r²SCAN run on monoclinic Zn2In3Ga4 [No. 12] finished: interband part of Im ε(ω) at a photon energy of 3 eV = 7.1, interband part of Im ε(ω) at a photon energy of 5 eV = 1.7
r²SCAN run on DyMg3 [Fm-3m] finished: interband part of Im ε(ω) at a photon energy of 0.5 eV = 6.2, interband part of Im ε(ω) at a photon energy of 0.75 eV = 15, interband part of Im ε(ω) at a photon energy of 1 eV = 42, interband part of Im ε(ω) at a photon energy of 1.25 eV = 42, interband part of Im ε(ω) at a photon energy of 1.5 eV = 24, interband part of Im ε(ω) at a photon energy of 2 eV = 19
r2SCAN+rVV10 run on In15SnBi4 [P4/mmm] finished: interband part of Im ε(ω) at a photon energy of 3 eV = 9.4, interband part of Im ε(ω) at a photon energy of 5 eV = 1.7
r²SCAN run on orthorhombic SrPtAs2 [No. 63] finished: interband part of Im ε(ω) at a photon energy of 0.5 eV = 40, interband part of Im ε(ω) at a photon energy of 0.75 eV = 45, interband part of Im ε(ω) at a photon energy of 1 eV = 25, interband part of Im ε(ω) at a photon energy of 1.25 eV = 17, interband part of Im ε(ω) at a photon energy of 1.5 eV = 13, interband part of Im ε(ω) at a photon energy of 2 eV = 10
r²SCAN run on orthorhombic Zn3Al13 [No. 38] finished: interband part of Im ε(ω) at a photon energy of 0.5 eV = 116, interband part of Im ε(ω) at a photon energy of 0.75 eV = 76, interband part of Im ε(ω) at a photon energy of 1 eV = 32, interband part of Im ε(ω) at a photon energy of 1.25 eV = 22, interband part of Im ε(ω) at a photon energy of 1.5 eV = 19, interband part of Im ε(ω) at a photon energy of 2 eV = 33
r²SCAN run on Y2Cu3AgGa4 [P-4m2] finished: interband part of Im ε(ω) at a photon energy of 3 eV = 8.1, interband part of Im ε(ω) at a photon energy of 5 eV = 8.0
r²SCAN run on Mg3IrGa [Pmmn] finished: interband part of Im ε(ω) at a photon energy of 3 eV = 11, interband part of Im ε(ω) at a photon energy of 5 eV = 5.4
r²SCAN run on hexagonal Nb4SnC2N [No. 187] finished: interband part of Im ε(ω) at a photon energy of 0.5 eV = 89, interband part of Im ε(ω) at a photon energy of 0.75 eV = 58, interband part of Im ε(ω) at a photon energy of 1 eV = 42, interband part of Im ε(ω) at a photon energy of 1.25 eV = 25, interband part of Im ε(ω) at a photon energy of 1.5 eV = 16, interband part of Im ε(ω) at a photon energy of 2 eV = 20
r²SCAN run on La3Ga5 [Cmcm] finished: interband part of Im ε(ω) at a photon energy of 0.5 eV = 73, interband part of Im ε(ω) at a photon energy of 0.75 eV = 32, interband part of Im ε(ω) at a photon energy of 1 eV = 25, interband part of Im ε(ω) at a photon energy of 1.25 eV = 23, interband part of Im ε(ω) at a photon energy of 1.5 eV = 25, interband part of Im ε(ω) at a photon energy of 2 eV = 21
r²SCAN run on tetragonal Nb2RhCu [No. 123] finished: interband part of Im ε(ω) at a photon energy of 3 eV = 17, interband part of Im ε(ω) at a photon energy of 5 eV = 12
r²SCAN run on monoclinic TaV2Ga2 [No. 12] finished: interband part of Im ε(ω) at a photon energy of 0.5 eV = 52, interband part of Im ε(ω) at a photon energy of 0.75 eV = 45, interband part of Im ε(ω) at a photon energy of 1 eV = 38, interband part of Im ε(ω) at a photon energy of 1.25 eV = 35, interband part of Im ε(ω) at a photon energy of 1.5 eV = 31, interband part of Im ε(ω) at a photon energy of 2 eV = 23
r2SCAN+rVV10 run on monoclinic YAg2SnCl8 [No. 10] finished: interband part of Im ε(ω) at a photon energy of 0.5 eV = 0.01, interband part of Im ε(ω) at a photon energy of 0.75 eV = 0.68, interband part of Im ε(ω) at a photon energy of 1 eV = 0.42, interband part of Im ε(ω) at a photon energy of 1.25 eV = 1.5, interband part of Im ε(ω) at a photon energy of 1.5 eV = 2.2, interband part of Im ε(ω) at a photon energy of 2 eV = 0.37